Simulation summary

In0.5625Al0.3125Ga0.125As/GaAs0.0625Sb0.9375 on InP(001); HSE06 + spin-orbit coupling; electron barrier from the first layer into the second: 0.567 eV; hole barrier from the first layer into the second: -0.948 eV; theoretical first layer's gap: 1.07 eV; theoretical second layer's gap: 0.688 eV
Pm-3m BaSnO<sub>3</sub>(100)/Cmc2<sub>1</sub> Sr<sub>2</sub>Nb<sub>2</sub>O<sub>7</sub>(010) interface, coincidence cell 2; r2SCAN+rVV10; work of separation: 1.17 J/m²; shortest distance across: 2.14 Å; interface dipole: 0.462 eV
Fm-3m HfC(100)/P4<sub>2</sub>/mnm RuIn<sub>3</sub>(100) interface; r2SCAN+rVV10 (remark: this method failed a lab check: work of separation); work of separation: 2.16 J/m²
Fm-3m Ag(110)/Ia-3 Lu<sub>2</sub>O<sub>3</sub>(110) interface; r2SCAN+rVV10; shortest distance across: 2.34 Å; interface dipole: 1.35 eV
anatase-type TiO<sub>2</sub>(101) with a Ni(001) overlayer; r2SCAN+rVV10; spacing: 1.52 Å
Fm-3m NiSi<sub>2</sub>(111)/F-43m BAs(111)B interface, coincidence cell 2; r2SCAN+rVV10; shortest distance across: 1.88 Å; interface dipole: 0.113 eV
In<sub>0.8125</sub>Al<sub>0.1875</sub>As/AlAs<sub>0.25</sub>Sb<sub>0.75</sub> heterostructure, pseudomorphic on In<sub>0.875</sub>Al<sub>0.125</sub>As(001); HSE06 + spin-orbit coupling; electron barrier from the first layer into the second: 0.994 eV; hole barrier from the first layer into the second: -0.195 eV; theoretical first layer's gap: 0.676 eV; theoretical second layer's gap: 1.47 eV
Si/Si<sub>0.3125</sub>Ge<sub>0.625</sub>Sn<sub>0.0625</sub> heterostructure, pseudomorphic on Si<sub>0.75</sub>Ge<sub>0.25</sub>(001); HSE06 + spin-orbit coupling; electron barrier from the first layer into the second: 0.350 eV; hole barrier from the first layer into the second: -0.769 eV; theoretical first layer's gap: 0.961 eV; theoretical second layer's gap: 0.542 eV
P-3m1 MgBr2(0001) on P-3m1 Ba5Ta4O15(0001); r2SCAN+rVV10 with HSE06 band edges; valence offset (film less substrate): -1.87 eV; conduction offset (film less substrate): -0.754 eV
R-3 CaPtF<sub>6</sub>(01-12) covered by Cmc2<sub>1</sub> Ge<sub>2</sub>ON<sub>2</sub>(100); r2SCAN+rVV10 with HSE06 band edges; valence offset (film less substrate): 0.946 eV; conduction offset (film less substrate): 0.758 eV
ZrO2-terminated BaZrO<sub>3</sub>(001) with a TiN(001) overlayer; r2SCAN+rVV10 (remark: this method failed a lab check: a work of adhesion's change between two substrates); work of separation: 0.900 J/m²; work of adhesion (at most twice the metal's surface energy): 0.902 J/m²; contact angle: 120 degrees
Al<sub>3</sub>Pt on amorphous HfSiO<sub>4</sub>; r2SCAN with HSE06 band edges (remark: a learned potential made the glass; doubtful); hole barrier: 4.78 eV
(010)-oriented Lu<sub>2</sub>Mo<sub>4</sub>Ga<sub>3</sub>C<sub>3</sub> i-MAX phase surface; r²SCAN; surface energy: 1.96 J/m2
Ni(001) on HfSiO4(100) (zircon structure); r2SCAN+rVV10 (remark: this method failed a lab check: a work of adhesion's change between two substrates); work of separation: 1.33 J/m²; work of adhesion (at most twice the metal's surface energy): 1.33 J/m²; contact angle: 123 degrees
WNiP (P-62m); GGA-PBEsol; formation energy: -0.46 eV/atom
P6<sub>3</sub>/mmc Zr(10-10)/Cmcm HfTe<sub>5</sub>(010) interface; r2SCAN+rVV10; work of separation: 2.24 J/m²; shortest distance across: 2.83 Å; contact potential: -0.674 eV
Fd-3m C(110) covered by Im-3m Fe(110); r2SCAN+rVV10 with HSE06 band edges (remark: this method failed a lab check: a barrier's change between two metals on one substrate); electron barrier: 4.02 eV; hole barrier: 1.29 eV; vs lab value: Fe on C (diamond): Schottky barrier for holes 0.54 eV ((001) face, hydrogen-terminated surface, I-V)
Fm-3m ThGe(100) on Fm-3m Cu(111), fit 2; r2SCAN+rVV10; work of separation: 2.52 J/m²; shortest distance across: 2.44 Å; contact potential: -1.01 eV
WSi<sub>2</sub> on BAs(110); r²SCAN; interface energy: 2.10 J/m²
In0.6875Ga0.3125As0.8125P0.1875/In0.0625Al0.9375As on InP(001); HSE06 + spin-orbit coupling; electron barrier from the first layer into the second: 0.691 eV; hole barrier from the first layer into the second: 0.309 eV; theoretical first layer's gap: 0.660 eV; theoretical second layer's gap: 1.66 eV
CoSi on Si(100); r²SCAN; interface energy: 1.53 J/m²
monolayer ZrSe2 on RuAl(110); r2SCAN+rVV10 with HSE06 band edges (remark: this method failed a lab check: a barrier's change between two contacts, against spectra); electron barrier: 0.355 eV; hole barrier: 0.687 eV
Cd<sub>3</sub>Zn<sub>13</sub>O<sub>2</sub>S<sub>14</sub> (P-4m2); r²SCAN; bulk modulus: 80 GPa
Pnma Ni<sub>3</sub>B(001)/Pmc2<sub>1</sub> AlGaN<sub>2</sub>(010) [wurtzite (10-10)] interface; r2SCAN+rVV10; shortest distance across: 1.45 Å; interface dipole: 1.10 eV